Calculated properties

m-hafnium(IV) oxide, O-site N neighboring Hf-site Sr, charge +2, spin 1/2, on the O site with 3 Hf at a mean 2.08 Å, about C1 symmetry, nucleus: O with 1 N at 1.34 Å, 2 Hf at 2.14 to 2.36 Å and 1 Sr at 2.37 Å, 1.34 Å from the atom with the most spin by HSE06 → principal component of A(¹⁷O) with the smallest absolute value 9.80 MHz, ¹⁷O HFC principal value Aii (second largest in magnitude) 12.2 MHz, largest-magnitude principal value of the ¹⁷O hyperfine tensor -65.8 MHz, core-polarization contribution to the ¹⁷O isotropic hyperfine coupling constant 18.7 MHz
α-Al2O3 (R-3c), interstitial Ru, charge +1, spin 1/2, about Ci symmetry, nucleus: O with 4 Al at 1.85 to 1.99 Å, 4.69 Å from the atom with the most spin, mean of 2 alike by HSE06 → principal component of A(¹⁷O) with the smallest absolute value -3.87 MHz, ¹⁷O HFC principal value Aii (second largest in magnitude) -3.88 MHz, largest-magnitude principal value of the ¹⁷O hyperfine tensor -5.60 MHz, core-polarization contribution to the ¹⁷O isotropic hyperfine coupling constant 0.29 MHz
α-quartz silicon(IV) oxide, Si-site Hf neighboring Si-site Mg, charge -1, spin 1/2, about C1 symmetry, nucleus: O with 1 Si at 1.58 Å and 1 Mg at 1.88 Å, 2.41 Å from the atom with the most spin by HSE06 (remark: HSE06, which gave the structure, may spread the hole too far) → principal component of A(¹⁷O) with the smallest absolute value -12.2 MHz, ¹⁷O HFC principal value Aii (second largest in magnitude) -12.8 MHz, largest-magnitude principal value of the ¹⁷O hyperfine tensor -103 MHz, core-polarization contribution to the ¹⁷O isotropic hyperfine coupling constant 25.1 MHz
hafnon (hafnium(IV) silicate), O-site F neighboring Si-site P, charge -1, spin 1/2, about C1 symmetry, nucleus: O with 1 Si at 1.66 Å and 2 Hf at 2.11 to 2.12 Å, 2.71 Å from the atom with the most spin by HSE06 (remark: this charge is never the stable one) → principal component of A(¹⁷O) with the smallest absolute value -13.4 MHz, ¹⁷O HFC principal value Aii (second largest in magnitude) -13.6 MHz, largest-magnitude principal value of the ¹⁷O hyperfine tensor -19.0 MHz, core-polarization contribution to the ¹⁷O isotropic hyperfine coupling constant 1.03 MHz
MgO (Fm-3m), B on Mg's site next to F on O's site, charge -1, spin 1/2, about Cs symmetry, nucleus: O with 5 Mg at 1.95 to 2.06 Å, 2.56 Å from the atom with the most spin, mean of 2 alike by HSE06 → principal component of A(¹⁷O) with the smallest absolute value -16.4 MHz, ¹⁷O HFC principal value Aii (second largest in magnitude) -16.6 MHz, largest-magnitude principal value of the ¹⁷O hyperfine tensor -26.1 MHz, core-polarization contribution to the ¹⁷O isotropic hyperfine coupling constant 2.05 MHz
rutile titanium(IV) oxide, Ti-site Y, charge 0, spin 1/2, about C1 symmetry, nucleus: O with 3 Ti at 2.11 to 2.17 Å, with the most spin by HSE06 → principal component of A(¹⁷O) with the smallest absolute value 78.4 MHz, ¹⁷O HFC principal value Aii (second largest in magnitude) 79.0 MHz, largest-magnitude principal value of the ¹⁷O hyperfine tensor -311 MHz, core-polarization contribution to the ¹⁷O isotropic hyperfine coupling constant 112 MHz
monoclinic zirconium(IV) oxide, O-site F neighboring O-site N, charge -1, spin 1/2, on the O site with 4 Zr at a mean 2.21 Å and the O site with 3 Zr at a mean 2.09 Å, about C1 symmetry, nucleus: O with 4 Zr at 2.14 to 2.27 Å, 3.87 Å from the atom with the most spin by HSE06 → principal component of A(¹⁷O) with the smallest absolute value 2.32 MHz, ¹⁷O HFC principal value Aii (second largest in magnitude) 2.66 MHz, largest-magnitude principal value of the ¹⁷O hyperfine tensor -7.53 MHz, core-polarization contribution to the ¹⁷O isotropic hyperfine coupling constant 2.02 MHz
zinc monoxide, Zn-site Ir, charge +2, spin 1/2, about Cs symmetry, nucleus: O with 1 Ir at 1.94 Å and 3 Zn at 2.01 to 2.10 Å, 1.94 Å from the atom with the most spin, mean of 2 alike by HSE06 (remark: sensitive to the k-mesh) → principal component of A(¹⁷O) with the smallest absolute value -3.45 MHz, ¹⁷O HFC principal value Aii (second largest in magnitude) -10.5 MHz, largest-magnitude principal value of the ¹⁷O hyperfine tensor -67.4 MHz, core-polarization contribution to the ¹⁷O isotropic hyperfine coupling constant 14.0 MHz
hafnium zirconate (#7), Zr-site La neighboring Hf-site Si, polar orthorhombic phase, Hf and Zr in alternate (001) planes, charge 0, spin 1/2, about C1 symmetry, nucleus: O with 2 Hf at 2.09 to 2.22 Å, 1 O at 2.19 Å and 1 Zr at 2.20 Å, 2.19 Å from the atom with the most spin by HSE06 (remark: a lower, rearranged state exists) → principal component of A(¹⁷O) with the smallest absolute value -7.26 MHz, ¹⁷O HFC principal value Aii (second largest in magnitude) -8.55 MHz, largest-magnitude principal value of the ¹⁷O hyperfine tensor -185 MHz, core-polarization contribution to the ¹⁷O isotropic hyperfine coupling constant 50.7 MHz
beta-Ga2O3 (C2/m), Be on Ga's site next to interstitial Li, charge +1, spin 1/2, on the Ga site with 4 O at a mean 1.84 Å, about Cs symmetry, nucleus: O with 4 Ga at 1.89 to 2.11 Å, 2.63 Å from the atom with the most spin, mean of 2 alike by HSE06 → principal component of A(¹⁷O) with the smallest absolute value 0.73 MHz, ¹⁷O HFC principal value Aii (second largest in magnitude) 0.96 MHz, largest-magnitude principal value of the ¹⁷O hyperfine tensor -23.5 MHz, core-polarization contribution to the ¹⁷O isotropic hyperfine coupling constant 6.49 MHz
rutile SnO2 (P42/mnm), Ir on Sn's site, charge +2, spin 1/2, about D2h symmetry, nucleus: O with 1 Ir at 1.87 Å and 2 Sn at 2.24 Å, 1.87 Å from the atom with the most spin, mean of 2 alike by HSE06 → principal component of A(¹⁷O) with the smallest absolute value 2.36 MHz, ¹⁷O HFC principal value Aii (second largest in magnitude) -22.8 MHz, largest-magnitude principal value of the ¹⁷O hyperfine tensor 45.0 MHz, core-polarization contribution to the ¹⁷O isotropic hyperfine coupling constant -6.25 MHz
rutile GeO2 (P42/mnm), Al on Ge's site next to Ga on Ge's site, charge 0, spin 1, about Cs symmetry, nucleus: O with 2 Ge at 1.86 to 1.88 Å and 1 Al at 1.87 Å, 2.62 Å from the atom with the most spin, mean of 2 alike by HSE06 → principal component of A(¹⁷O) with the smallest absolute value 0.63 MHz, ¹⁷O HFC principal value Aii (second largest in magnitude) 0.70 MHz, largest-magnitude principal value of the ¹⁷O hyperfine tensor -7.40 MHz, core-polarization contribution to the ¹⁷O isotropic hyperfine coupling constant 2.12 MHz
cubic yttrium sesquioxide (#206), O-site N neighboring O-site N, charge +2, spin 1, about C2 symmetry, nucleus: O with 4 Y at 2.18 to 2.37 Å, 3.45 Å from the atom with the most spin, mean of 2 alike by HSE06 → principal component of A(¹⁷O) with the smallest absolute value 0.09 MHz, ¹⁷O HFC principal value Aii (second largest in magnitude) 0.27 MHz, largest-magnitude principal value of the ¹⁷O hyperfine tensor -1.83 MHz, core-polarization contribution to the ¹⁷O isotropic hyperfine coupling constant 0.58 MHz
ZrSiO4 (I41/amd), Y on Zr's site next to Y on Zr's site, charge -1, spin 1/2, about Cs symmetry, nucleus: O with 1 Si at 1.62 Å, 1 Zr at 2.11 Å and 1 Y at 2.39 Å, 2.85 Å from the atom with the most spin, mean of 2 alike by HSE06 → principal component of A(¹⁷O) with the smallest absolute value 1.22 MHz, ¹⁷O HFC principal value Aii (second largest in magnitude) 1.34 MHz, largest-magnitude principal value of the ¹⁷O hyperfine tensor -11.3 MHz, core-polarization contribution to the ¹⁷O isotropic hyperfine coupling constant 3.30 MHz